{"formula": "the aqueous oxidation of the Si-H bond of Si(OH)3-H by H2O2 with F⁻", "case": "3 further explicit waters, etchant at 1 mol/L, its parts already together, an alternative to the lowest path found, multistep oxidation", "xc": "PBE0-D3(BJ)/SMD//B3LYP-D4", "remark": "this method missed its lab check", "Gibbs energy of activation at 25 °C taken as the largest increase from the reactants or any preceding minimum [kJ mol⁻¹]": 89.9}
{"formula": "bare GaN (10-10) substrate", "case": "surface Ga atom (bonded to 3 N, and to C of the adsorbate; 0.1 Å above the adsorbate-free surface's top heavy atom) beside intact adsorbed CO, coverage = 1.01/nm2", "xc": "r2SCAN+rVV10", "length of the shortest gallium–nitrogen bond [Å]": 1.94, "maximum bond distance r_max(Ga–N) [Å]": 2.23, "distance from surface Ga to the bonded C atom of the adsorbate [Å]": 2.00}
{"formula": "cubic diamond (carbon)", "case": "S at a substitutional site neighboring a C interstitial, charge +2, C1 symmetry, local vibrational mode: the 3rd highest of 3 found about its light atoms, mostly of atoms other than the defect's C", "xc": "DFT (r2SCAN)", "harmonic isotope shift ν(¹³C) − ν(¹²C) for substitution of the defect C atom [1/cm]": -3.6}
{"formula": "bare (0001) β-Si3N4", "case": "N atom (bonded to 2 C and Hf, and to Si of the surface; one of 3 alike) of intact adsorbed Hf(NEtMe)4, coverage = 0.67/nm2", "xc": "HSE06 ΔSCF on r2SCAN+rVV10 geometries", "remark": "its lab check passed, but had no case like this; the surface is metastable, as it has a lower form; partly dissociated, with a bond stretched by over 18%", "EB(N 1s) (adsorbate-free surface E_vac = 0, calibrated to one experimental line) [eV]": 404.60, "ΔBE(N 1s) vs. the substrate peak [eV]": 1.94}
{"formula": "Ga vacancy near the pseudomorphic Al0.5Ga0.5N/GaN(0001) interface", "case": "6.0 Å inside Al0.5Ga0.5N, measured from interface 2 with the N-polar (000-1) face of GaN, bonded to 4 N", "xc": "DFT (r2SCAN)", "remark": "one site in one model; one charge is only metastable; a broken-symmetry spin state; the same calculation in HSE06 missed its lab check", "thermodynamic charge-state transition energy (+1/0) from the valence band top of GaN [eV]": -0.21}
{"formula": "alpha-Al2O3", "sg": "R-3c", "case": "Ge on Al's site next to Hf on Al's site, charge -1, spin 1/2, about C3 symmetry", "xc": "PBEsol on HSE06 geometries", "net unpaired spin on all aluminum atoms combined [electrons]": 0.03, "net unpaired spin on all germanium atoms combined [electrons]": 0.41, "net unpaired spin on all hafnium atoms combined [electrons]": 0.15, "net unpaired spin on all oxygen atoms combined [electrons]": 0.41}
{"formula": "gaseous HfCp(NH2)2", "case": "name: diamido(cyclopentadienyl)hafnium", "xc": "G0W0@ωB97X-D3(BJ)//ωB97X-D3(BJ)", "remark": "not checked against measurements", "EB of occupied level 7 (numbered from the HOMO, degenerate levels grouped) [eV]": 13.7, "EB of occupied level 8 (numbered from the HOMO, degenerate levels grouped) [eV]": 13.8, "EB of occupied level 9 (numbered from the HOMO, degenerate levels grouped) [eV]": 15.5, "EB of occupied level 10 (numbered from the HOMO, degenerate levels grouped) [eV]": 17.5, "EB of occupied level 11 (numbered from the HOMO, degenerate levels grouped) [eV]": 18.0, "EB of occupied level 12 (numbered from the HOMO, degenerate levels grouped) [eV]": 22.5}
{"formula": "one Ru adatom on 0.25 ML C/Ir(111)", "xc": "DFT (PBEsol)", "remark": "the same calculation in r2SCAN+rVV10 missed its lab check on metal adatoms; the added element's arrangement is assumed", "adsorption energy relative to the free atom (negative = bound) [eV]": -8.313}
{"formula": "amorphous In-Ga oxide (In:Ga = 3:1)", "case": "O atom (bonded to 2 In and 1 Ga; 3.99 Å from the defect) at an O vacancy (charge +2; the missing O was bonded to 3 In and 1 Ga; nearest metals In at 2.2 Å, Ga at 2.2 Å, In at 2.3 Å, In at 2.5 Å and In at 3.3 Å)", "xc": "DFT (r2SCAN)", "remark": "such values missed their lab check; a learned potential made the glass; the structure isn't a minimum in HSE06", "nuclear quadrupole coupling constant C_Q of ¹⁷O [MHz]": 3.73, "asymmetry parameter η of the electric field gradient tensor": 0.68}
{"formula": "intermediate in the aqueous oxidation of the Si-Si bond of SiH(OSiH3)(SiH3)-SiH3 (a cluster model of silicon's native oxide) by H2O2 with NH3", "case": "3 further explicit waters, etchant at 1 mol/L, its parts already together, multistep oxidation; at this point: adduct", "xc": "ωB97M-V/SMD//B3LYP-D4", "WBI of the Si–Si bond to the leaving group": 0.95, "charge of the central Si in Knizia's intrinsic atomic orbital scheme [e]": 0.68, "IAO charge on the leaving Si [e]": 0.33}
{"formula": "the reaction Al(CH3)I* → Al(CH3)* + I* on Al/Cu-terminated θ-CuAl2(101)", "xc": "harmonic transition-state theory on rev-vdW-DF2", "remark": "this method missed its lab check on barriers", "log10 k_fwd (s⁻¹) at 200 °C": 10.4, "log10 k_fwd (s⁻¹) at 300 °C": 10.8, "log10 k_fwd (s⁻¹) at 400 °C": 11.1, "log10 of the backward rate constant in site⁻¹ s⁻¹ at 300 °C and unit coverages": 9.3}
{"formula": "amorphous SiO2 with 4.1 OH groups/nm²", "case": "C atom (in a molecule with no bond to the surface; bonded to H, 2 C and Ru; one of 4 alike) of intact adsorbed tricarbonyl(1,3-cyclohexadiene)ruthenium, coverage = 0.69/nm2", "xc": "r2SCAN ΔSCF on r2SCAN+rVV10 geometries", "remark": "not checked against measurements; one small patch, and a learned potential made the glass; the surface is metastable, as it has a lower form", "core-level C 1s binding-energy shift (relative to C bonded to H, 2 C and Ru in gaseous Ru(chd)(CO)3, a mean over 4 such atoms) [eV]": -0.73, "initial-state part of the C 1s shift (relative to C bonded to H, 2 C and Ru in gaseous Ru(chd)(CO)3, a mean over 4 such atoms) [eV]": 0.05, "final-state (screening) part of the C 1s shift (relative to C bonded to H, 2 C and Ru in gaseous Ru(chd)(CO)3, a mean over 4 such atoms) [eV]": -0.78}
{"formula": "P42/nmc-phase Hf0.5Zr0.5O2 whose cation sites are 3.12% Zn and whose O sites are 1.56% vacant, the vacancies compensating the dopant", "case": "in-plane lattice fixed to the polar phase's (111) plane at -2% biaxial strain, most stable orientation of this phase, one Zr16Hf15ZnO63 special quasirandom structure", "xc": "HSE06 on r2SCAN+rVV10 geometries", "remark": "the same calculation in r2SCAN+rVV10 missed its lab check; the tetragonal cell is distorted, and is tetragonal only on average", "energy above the polar Pca2_1 film [meV per formula unit]": 4.5}
{"formula": "Ru thermal ALD on Ru(0001) with Ru(CO)5 as the precursor and H2O as the co-reactant", "case": "doses: 10 Pa for 2 s then 100 Pa for 10 s, with 5 s purges", "xc": "a mean-field microkinetic model on rev-vdW-DF2 (worse than guessing on published processes)", "remark": "this model missed its lab check; the model has no sink for the precursor's carbon, so any that stays limits growth; unlimited, CVD-like growth from an endless supply of gas", "net number of Ru atoms deposited per unit area per cycle at 100 °C [atoms/nm²]": 3.2}
{"formula": "diamond cubic Si", "sg": "Fd-3m", "case": "Zn on Si's site next to interstitial Co, charge 0, spin 1/2, about Cs symmetry, nucleus: Co with 1 Zn at 2.40 Å and 9 Si at 2.46 to 2.84 Å, part of the defect and with the most spin", "xc": "r2SCAN on HSE06 geometries", "remark": "not checked against measurements; the ground state is unsure; may be spin-contaminated", "quadrupolar coupling constant CQ of ⁵⁹Co [MHz]": 11.6}
{"formula": "amorphous ZrF4", "case": "ligand transfer F* + Hhfac → hfac* + HF, which hands hfac to a top Zr atom (originally bonded to 6 F), 1.39 nm² cell", "xc": "ωB97M-V//r2SCAN+rVV10", "remark": "not checked against measurements; one site of one small amorphous model", "ΔE_ads before reaction (negative if bound) [eV]": -1.26, "reaction energy from the separated reactants to the adsorbed products, before desorption [eV]": -0.73, "E_rxn for the most stable form of the surface found, isolated reactants to isolated products [eV]": -0.31}
{"formula": "V_O defect in the vicinity of the interface between a-Al2O3 and the (11-20) surface of ZnO", "case": "site with 2 Al and 1 Zn neighbors in amorphous Al2O3, 0.8 Å away from interface 2", "xc": "HISS", "remark": "one site in one model; includes a wider rearrangement of the stack; not converged with the cell's size; a lower structure may be missing; the same calculation in HSE06 missed its lab check", "effective U for charge state +1 [eV]": -1.64}
{"formula": "otherwise H-covered Ge(001) with a (2×1) reconstruction", "case": "reaction Cl* + H* → HCl(g) (recombinative desorption) at neighbouring atoms of two dimers in one row (Ge-Cl and Sn-H), slab model with a 2.56 nm² lateral cell", "xc": "rev-vdW-DF2//r2SCAN+rVV10", "remark": "not checked against measurements", "E_rxn to fully separated products [eV]": 1.52}
{"formula": "C on Si's site near the interface of nitrided SiO2 on the polar faces of 4H-SiC", "case": "3.9 Å into the 4H-SiC from interface 2, the C face, (000-1), of 4H-SiC against nitrided SiO2, at a site bonded to 4 C", "xc": "hybrid DFT (HSE06)", "remark": "one site in one model; this method missed its lab check", "isotropic hyperfine constant a_iso for C-13 on the atom carrying the most spin, charge state +1 [MHz]": 71.2}
{"formula": "amorphous Ta2O5 with 4.7 OH/nm²", "case": "reaction O-H* + Ta(NtBu)(NEt2)3 → O-Ta(NtBu)(NEt2)2* + HNEt2 (first ligand exchange), slab model with a 1.27 nm² lateral cell", "xc": "ωB97M-V//r2SCAN+rVV10", "remark": "r2SCAN+rVV10 missed its lab check on barriers; no saddle was found; one patch of a glass that a learned potential made; the barrier from the intact adsorbed state is unknown", "overall energy barrier including desorption (largest rise from any state to a later one) [eV]": 0.89}
{"formula": "reaction Al(CH3CH(CH2)CH3)3* → Al(CH3CH(CH2)CH3)2* + CH3CH(CH2)CH3* on Al/Ni-terminated NiAl(110) precovered with 1.8 dmap per nm²", "case": "1.64 nm² cell, dmap: 1-dimethylamino-2-propoxide", "xc": "optB88-vdW//rev-vdW-DF2", "remark": "the same calculation in rev-vdW-DF2 missed its lab check on clean surfaces' barriers; the layer rearranges into a higher form than its reference, and a lower one may exist; the search may have missed a lower arrangement of the layer; it binds differently on the clean surface", "change in apparent activation energy relative to the clean surface, both measured from the gas phase [eV]": 0.82}
{"formula": "O vacancy near the interface in HfO2/SiO2/Si(001)", "case": "1.7 Å into the a-SiO2 layer from interface 3, its second interface with HfO2, bonded to 2 Si", "xc": "hybrid DFT (HSE06)", "remark": "one site in one model; shallow levels aren't counted", "thermodynamically stable charge state with the Fermi level at the Si valence band maximum [e]": 2, "q at EF = E_CBM of Si [e]": 0.00}
{"formula": "bare (101) surface of anatase TiO2", "case": "ordered monolayer of the carboxylic acid C12H25NO2 (R-COOH → RCOO* + H*, R = 11-aminoundecyl, H* on a surface anion), Γ = 3.45 molecules nm⁻², 2/cell", "xc": "optB88-vdW on rev-vdW-DF2 geometries", "remark": "not checked against measurements", "ΔE_rxn per molecule (vs uncoated surface + gas, negative if favourable) [eV]": -2.69}
{"formula": "amorphous InGaZnO4 with 6.9 OH per nm²", "case": "reaction O-H* + InEt3 → O-InEt2* + C2H6 (first ligand exchange), 1.16 nm² cell", "xc": "r2SCAN+rVV10", "remark": "this method missed its lab check on barriers; one patch of a glass that a learned potential made", "activation energy from the adsorbed state [eV]": 0.40, "energy of the transition state with respect to the infinitely separated reactants [eV]": -1.17, "reverse barrier from the adsorbed products [eV]": 1.60, "overall energy barrier including desorption (largest rise from any state to a subsequent one) [eV]": 0.40}